Simulation summary

Task: estimate the PBEsol result for Nb₂ScCsO₇ (P4/mmm, No. 123).
Answer: volume 15 Å³/atom